PBEsol on r2SCAN geometries gives a Mg dopant on an Al site (MgAl) in AlIr (space group Pm3̄m) (remark: not checked against measurements) a solution energy (against bulk Mg and bulk Al) of 0.36 eV.
optB86b-vdW on r2SCAN geometries gives Ge in an interstitial position (Geᵢ) in WSi₂ (tungsten silicide) (space group I4/mmm) (remark: not checked against measurements; may not be converged with the cell's size; it pushes an atom of Si off its site) a solution energy (against bulk Ge) of 6.58 eV.
RPBE on rescaled r2SCAN geometries predicts that C trapped at a vacancy of Mo in MoP (molybdenum monophosphide) (space group P6̄m2) (C next to 3 P and 1 Mo, including the vacancy's formation, C taken from diamond, removed Mo referred to the pure element) (remark: not checked against measurements) has a solution energy (without zero-point energy) of 4.19 eV.
PBEsol on r2SCAN geometries predicts that interstitially incorporated Ca in amorphous Si₂N₂O (charge 0, mean over cells' lowest sites) (remark: not checked against measurements; a learned potential made the glass; the guest binds to a flaw of the glass in some cells; the glass settled further in some cells) has a solution energy (against bulk Ca) of -2.45 eV and a solution energy (against a free Ca atom) of -4.56 eV.
RPBE on r2SCAN geometries gives a Be dopant on a B site (BeB) in HfB₂ (hafnium diboride) (space group P6/mmm) (remark: not checked against measurements; may not be converged with the cell's size) a solution energy (against bulk Be and bulk B) of 0.67 eV.
optB86b-vdW on r2SCAN geometries predicts that a Zn dopant on a Ru site (ZnRu) in Al₃Ru₂ (space group I4/mmm) (remark: not checked against measurements) has a solution energy (against bulk Zn and bulk Ru) of 1.56 eV.
DFT (r2SCAN) gives I trapped at a vacancy of Si in TiSi₂ (titanium disilicide) (space group Fddd) (I next to 5 Ti and 9 Si, including the vacancy's formation, I taken from HI with release of H2, removed Si referred to the pure element) (remark: not checked against measurements) a solution energy (without zero-point energy) of 2.71 eV and a solution energy (with zero-point energy) of 2.73 eV.
r2SCAN+rVV10 on rescaled r2SCAN geometries predicts that O in an interstitial position (Oᵢ) in Ti₂CN (space group I4₁/amd) (most stable site, O takes a site of N and pushes that atom out, O next to 6 Ti and 1 C, one N atom moved from its own site to a site of C, host C displaced off the lattice sites, O taken from H2O with release of H2) (remark: not checked against measurements; the lowest interstitial has a host atom off its site, which may take a high barrier to reach; in the undisturbed crystal it would dissolve less, bind to vacancies much more strongly and perhaps move faster) has a solution energy (without zero-point energy) of 3.15 eV and a solution energy (with zero-point energy from r2SCAN) of 2.92 eV.
r2SCAN+rVV10 on r2SCAN geometries gives W dissolved interstitially in amorphous silicon nitride SiN:H with 20% H (charge +2, Fermi level at mid-gap, mean over cells' lowest sites) (remark: not checked against measurements; the glass is a bond-switching model; the glass settled further in some cells) a solution energy (against bulk W) of 4.29 eV and a solution energy (against a free W atom) of -4.06 eV.
RPBE on rescaled r2SCAN geometries predicts that O trapped at a vacancy of Ni in NiSi₂ (nickel disilicide) (space group Fm3̄m) (O next to 2 Si, including the vacancy's formation, O taken from H2O with release of H2, removed Ni referred to the pure element) (remark: not checked against measurements) has a solution energy (without zero-point energy) of 2.93 eV and a solution energy (with zero-point energy from r2SCAN) of 2.73 eV.
RPBE on r2SCAN geometries gives interstitially incorporated Li in amorphous TaB₂ (relaxed from the largest voids, mean over sites) (remark: not checked against measurements; a learned potential made the glass; the glass settled further at some sites) a solution energy (against bulk Li) of -0.08 eV.
DFT (r2SCAN) gives Pt in an interstitial position (Ptᵢ) in Nb₂N (niobium subnitride) (space group P3̄1m) (remark: not checked against measurements; a lower, disordered structure isn't counted) a solution energy (against bulk Pt) of 5.50 eV.